First-principles data

When Ru replacing vanadium in A15 PdV<sub>3</sub> (1/24 substitution) is calculated with r²SCAN+rVV10, the ΔE<sub>sub</sub> is -0.22 eV.

When Li<sub>5</sub>Nb<sub>2</sub>O<sub>8</sub>Pb in P2, monoclinic (large pair separation) is calculated with DFT (r2SCAN) (remark: doubtful: the cell, or its vacuum, may be too small for this result), the pairwise interaction energy ΔE<sub>int</sub> (positive = repulsive) is -0.532 eV.